Simulation summary

When atomic iodine adsorbed on the Si-terminated (10-12) surface of NbSi₂ with 11.7 preadsorbed oxygen atoms per nm² (1.53 nm² cell) is calculated with rev-vdW-DF2 (remark: the surface itself rearranges; the layer rearranges into a higher form than its reference, and a lower one may exist; the layer has a lower arrangement that the search missed; may include a further rebuilding of the surface), the net atoms-in-molecules (AIM) charge of the adsorbate is -0.30 e, the work function shift upon adsorption is -0.10 eV and the highest harmonic wavenumber of the adsorbate is 113 cm⁻¹. We ran rev-vdW-DF2 on the reaction HfCp2(NH)* → HfCp2N* + H* on Hf/N-terminated HfN(100) (remark: this method missed its lab check; an adsorbate's ring lies on the surface, and has nearly left its metal) and found that its reaction barrier measured from the adsorbed reactant is 1.77 eV. We ran rev-vdW-DF2 on the reaction Si₂H₆* → SiH₃SiH₂* + H* on Ni-terminated δ-Ni₂Si(100) (axes b < a < c) precovered with 5.7 CO per nm² (1.05 nm² cell) (remark: not checked against measurements; an adsorbate has partly split; it may split as it lands; the layer rearranges into a higher form than its reference, and a lower one may exist) and found that its reaction energy for separately adsorbed reactants and products is -0.22 eV. We ran HSE06-D3(BJ)//r2SCAN+rVV10 on the reaction O-Zr(C5H5)(NMe2)2* + O3 → O-Zr(C5H5)(NMe2)(NMeCH2-OOOH)* (oxidant's insertion; following O-H* + ZrCp(NMe2)3 → O-Zr(C5H5)(NMe2)2* + HNMe2; the grafted Zr is bonded to two O of the surface) on hydroxylated m-ZrO₂(-111) with 4.5 bridging OH groups per nm² (1.33 nm² cell) (remark: not checked against measurements; a barrierless path may exist; a lower path may exist; a spin crossing wasn't calculated; an electron probably moves on adsorption; one determinant describes ozone poorly; other bonds change too; the surface has already gained unpaired spins) and found that its activation energy from the adsorbed state is 1.10 eV. We ran collision-limit rate theory on PW6B95-D3(BJ)//ωB97X-D3(BJ) on the gas-phase formation of Y(CH₃O)Cl₂ and HCl from YCl₃ and CH₃OH by protonolysis (remark: the same calculation in ωB97M-V missed its lab check on rates; no saddle was found, and the real rate may be far lower; the pair may be trapped as a complex) and found that its log10 k∞ at 100 °C (upper limit, k∞ in cm³ molecule⁻¹ s⁻¹) is -13.7, its log10 k∞ at 200 °C (upper limit, k∞ in cm³ molecule⁻¹ s⁻¹) is -12.8, its log10 k∞ at 300 °C (upper limit, k∞ in cm³ molecule⁻¹ s⁻¹) is -12.2 and its log10 k∞ at 400 °C (upper limit, k∞ in cm³ molecule⁻¹ s⁻¹) is -11.7. We ran r2SCAN-D4/SMD//B3LYP-D4 on the breaking of the Si-O bond in a cluster model of SiO₂, SiF₃-OSiH₃, on reaction with HF₂⁻ in the aqueous phase (no further explicit waters, etchant at 1 mol/L, associative path) (remark: this method missed its lab check; no saddle was found, so a constrained structure stands in for it; with so few waters the separated reactants lie too high, so the etchant seems too reactive) and found that its Gibbs free energy of the first transition state (Si-F bond formation) relative to the separated reactants at 25 °C is 15.7 kJ mol⁻¹. We ran r2SCAN meta-GGA on a regular Hf atom (as a self-trapping site) near the interface of amorphous HfO2 on amorphous In3GaZn2O8 (2.4 Å into the amorphous HfO2 from interface 1, at a site bonded to 6 O) (remark: one site in one model; one charge is only metastable; the glass itself may hold the carrier; includes a wider rearrangement of the stack; involves a charge at which the stack's own anions bond to each other; not converged with the cell's size; the same calculation in HSE06 missed its lab check) and found that its (+2/0) charge transition level above the VBM of amorphous In₃GaZn₂O₈ is -0.47 eV. We ran r2SCAN ΔSCF on HSE06 geometries on an As atom (bonded to 1 Si at 2.41 Å, 1 Ga at 2.61 Å and 2 In at 2.67 to 2.73 Å; bonded to the added Si; 1.9 Å into the In0.5Ga0.5As from the interface) at a Ga dangling bond (backed by two As and one O) with Si in place of the Ga (charge +2; 0.9 Å into the In0.5Ga0.5As from the interface) in a stack of Al2O3 on cation-terminated In0.5Ga0.5As(001) (remark: atoms' shifts narrowly missed their lab check; one small model of the interface; the alloy is an ordered stand-in; includes a wider rearrangement of the stack; the defect has rebonded away from its first site) and found that its As 3d binding energy shift with respect to the same atom without the defect is 0.94 eV. We ran rev-vdW-DF2 on Mo((CH₃)₃CN)2Cl₂* → Mo((CH₃)₃CN)Cl₂* + (CH₃)₃CN* on Mo(110) with 11.4 Si nm⁻² preadsorbed (1.75 nm² cell) (remark: this method missed its lab check on clean surfaces' barriers; the surface itself rearranges; an adsorbed state may be short-lived; the barrier may be too high, as the path starts above the reactants' lowest state) and found that its reaction barrier measured from the adsorbed reactant is 0.88 eV. We ran LAK with a full core hole on r2SCAN geometries on an O atom (neighbours Zn at 1.92 Å (which has 4 O), In at 2.07 Å (5 O), In at 2.10 Å (6 O), In at 2.42 Å (6 O); 1.86 Å from the defect) at an O vacancy (charge +2; the missing O was bonded to 3 In and 1 Zn; nearest metals Zn at 1.9 Å, In at 2.3 Å, In at 2.6 Å, In at 2.7 Å and In at 3.2 Å) in non-crystalline In-Zn oxide of metal composition In:Zn = 2:1 (1 eV broadening, energy scale calibrated to ZnO's measured peak) (remark: not checked against measurements; a learned potential made the glass) and found that its σ_peak (O K-edge absorption, 1st of 3 peaks) is 1.16 Mb, its O K-edge XAS intensity at the top of peak 2 of 3 (as a cross section) is 0.62 Mb and its σ_peak (O K-edge XAS, peak 3 of 3) is 0.42 Mb. We ran HSE06 hybrid DFT on a defect pair of a substitutional Al impurity at the Si site and a substitutional Al impurity at the Si site (AlSi–AlSi) in sinoite (disilicon dinitride oxide) (charge 0, spin 1, about C1 symmetry, nucleus: N with 2 Si at 1.76 to 1.77 Å and 1 Al at 1.89 Å, 2.91 Å from the atom with the most spin) and found that its ¹⁴N principal hyperfine coupling constant (smallest in magnitude) is -6.03 MHz, its ¹⁴N A-tensor eigenvalue of intermediate magnitude is -6.24 MHz, its largest-magnitude principal value of the ¹⁴N hyperfine tensor is 46.2 MHz and its part of the ¹⁴N hyperfine constant a_iso due to core-electron spin polarization is -17.2 MHz. When Be on Al's site next to Ti on Al's site in wurtzite AlN (P63mc) (charge +1, spin 1/2, about Cs symmetry, nucleus: Al with 4 N at 1.89 to 1.90 Å, 2.84 Å from the atom with the most spin) is calculated with HSE06 hybrid DFT, the aluminum-27 nuclear quadrupole coupling eQV_zz/h is 1.43 MHz, the EFG asymmetry (Vxx − Vyy)/Vzz is 0.11, the spin-up minus spin-down electron count in the atom's Voronoi cell is -0.003 electrons, the l = 0 projected spin population in the atom's PAW sphere is 0.001 electrons, the atomic p spin population ρp (PAW sphere) is -0.002 electrons and the d-projected spin magnetization within the atom's PAW sphere is -0.001 electrons. When a substitutional Co impurity at the Zn site (CoZn) in MgZn₃Se₄ (P-43m, #215) (an ordered alloy) is calculated with r2SCAN with HSE06 band edges (remark: not converged with the cell's size; less sure for a partly filled d or f shell; a charge may not be stable; the host's gap may be too narrow; this method missed its lab check), the (0/1+) thermodynamic transition level above the valence band edge is 0.06 eV and the (0/1+) thermodynamic transition level below the conduction band edge is 2.58 eV. We ran ωB97M-V//r2SCAN+rVV10 on the reaction Si2Cl6 → SiCl3* + SiCl3* (dissociative adsorption; SiCl3 = trichlorosilyl) on wurtzite-structured ZnO(10-10) with no adsorbates (1.34 nm² cell) (remark: not checked against measurements) and found that its energy of adsorption before reaction, with negative values for bound states is -2.41 eV and its E_rxn (product vs. separated reactants) is -3.22 eV. We ran HSE06 on r2SCAN geometries on an In atom (bonded to 6 O at 2.09 to 2.35 Å) in amorphous InGaZnO_x (In/Ga/Zn molar ratio 10/1/1) (defect-free, quenched sample 7) (remark: such values missed their lab check, which had only other elements; a learned potential made the glass) and found that its quadrupole coupling constant C_Q of ¹¹⁵In is 245 MHz. When an O atom (neighbours In at 2.11 Å (which has 5 O), In at 2.12 Å (5 O), In at 2.23 Å (6 O), In at 2.27 Å (6 O); 3.8 Å from the defect) at an O vacancy (charge +2; the missing O was bonded to 3 In; nearest metals In at 1.9 Å, In at 2.1 Å, In at 3.0 Å, In at 3.6 Å and In at 3.7 Å) in non-crystalline In-Zn oxide of metal composition In:Zn = 5:1 is calculated with r2SCAN with half a core hole (remark: such values missed their lab check; a learned potential made the glass; includes a lasting rearrangement of the glass), the shift in the O K-edge absorption threshold with respect to the same atom without the defect is -0.16 eV and the defect-induced shift of the same atom's O K-edge absorption centroid is 0.57 eV. When an O vacancy holding one H (charge 0; as H on metal; the missing O was bonded to 3 Ga; nearest metals Ga at 2.0 Å, Ga at 2.0 Å, Ga at 2.1 Å, Ga at 3.2 Å and Ga at 3.4 Å) in non-crystalline Ga-Zn oxide of metal composition Ga:Zn = 5:1 is calculated with r2SCAN meta-GGA (remark: not checked against measurements; a learned potential made the glass; it may ionize in a larger cell; this form is never the stable one in HSE06), the square root of the second central moment of the full EPR spectrum due to In, Ga and H hyperfine interactions is 166.6 mT, the rms width of the whole ESR spectrum from In, Ga and H hyperfine coupling with the dominant nucleus omitted is 15.6 mT and the PR_spin (fraction of cell, ≈170 atoms) is 0.023. We ran r2SCAN on HSE06 geometries on N on O's site next to a vacancy of Al in θ-Al2O3 (C2/m) (charge +3, spin 1/2, on the Al site with 4 O at a mean 1.77 Å and the O site with 3 Al at a mean 1.83 Å, about Cs symmetry, nucleus: N with 3 O at 1.32 to 1.34 Å, part of the defect and with the most spin) and found that its ¹⁴N nuclear quadrupole coupling constant is -5.84 MHz and its spin-up minus spin-down electron count in the atom's Voronoi cell is 0.477 electrons. We ran RPBE on Mo at the coincidence-site-lattice interface Ir(111)/bcc Ta(110) (one solute atom per 0.77 nm², matched at 6:5 surface cells, rotated by 19.5°, Ta strained by 0.8% and -1.3%) (remark: the same calculation in r2SCAN missed its lab check; an idealized interface, with no sites tried inside the Ta; the conductor would break within itself first) and found that its solute-induced change in the work of separation per solute atom in the Rice-Wang model, solute on the Ir side after fracture (negative = embrittling) is -0.44 eV. We ran HSE06 hybrid DFT on a defect pair of the Al vacancy and a substitutional N impurity at the O site (VAl–NO) in rhombohedral lanthanum aluminate (in its lowest form at each charge) (remark: rough, as the host's stress is far from linear; not checked against measurements) and found that its trace of the relaxation volume tensor for q = +2, EF at the VBM is 7.9 Å^3, its Ω_rel for q = +2 with EF at the conduction-band minimum is 5.0 Å^3, its change in formation energy per unit tensile biaxial strain in the (001) plane for charge state +2 with the Fermi level at the valence band maximum is -177 meV/%, its dE_f/dε for uniaxial stress ∥ [100] (ε > 0 in tension, q = +2, EF = E_VBM, min. over orientations) is -115 meV/% and its max ∂E_form/∂ε for [100] uniaxial stress, tension positive, maximum taken over orientations, charge state q = +2, εF = VBM is 7 meV/%. When Cr on Pt's site at the coherent twin boundary on (111) in platinum (Fm-3m, #225) is calculated with RPBE on r2SCAN geometries (remark: not checked against measurements), the segregation energy at the site closest to the fault plane (negative = bound) is 0.044 eV and the segregation energy at the lowest-energy site near the fault (negative = bound) is -0.023 eV. When an O atom (neighbours Zn at 1.97 Å (which has 4 O), Zn at 1.99 Å (4 O), In at 2.14 Å (6 O), In at 2.21 Å (5 O)) in amorphous In-Ga-Zn oxide (In:Ga:Zn = 3:1:2) (defect-free, quenched sample 5, 1 eV broadening, energy scale calibrated to ZnO's measured peak) is calculated with r2SCAN with half a core hole (remark: not checked against measurements; a learned potential made the glass), the σ_peak (O K-edge absorption, 1st of 2 peaks) is 1.16 Mb and the O K-edge XAS intensity at the top of peak 2 of 2 (as a cross section) is 1.01 Mb. We ran PBEsol ΔSCF on HSE06 geometries on a Si atom (bonded to 1 O at 1.67 Å, 1 N at 1.71 Å and 2 Si at 2.30 to 2.32 Å; bonded to the added N; 0.7 Å into the Si from the Si/SiO2 interface at the channel's upper face) at a Si dangling bond (backed by two Si and one O) with added NH2 (charge 0; 0.2 Å into the amorphous SiO2 from the Si/SiO2 interface at the channel's upper face) in a stack of HfO2/SiO2 on Si(001) (remark: atoms' shifts narrowly missed their lab check; one small model of the interface; the frozen core made Si's shifts 12% too large in test molecules) and found that its Si 2p binding energy shift with respect to the same atom without the defect is 0.12 eV, its Si 2p core-level shift in the initial-state approximation, with respect to the same atom in the absence of the defect is 0.08 eV and its contribution of final-state screening to the silicon 2p XPS shift compared with the same atom without the defect is 0.04 eV. When O at an interstitial site (Oᵢ) in vanadium aluminum carbide (P6₃/mmc, #194) (most stable site, O next to 3 Al and 2 V, O taken from H2O with release of H2) is calculated with r2SCAN meta-GGA (remark: not checked against measurements), the solution energy E_sol excluding zero-point energy is -0.85 eV and the zero-point-corrected energy of solution ΔE_sol is -1.06 eV.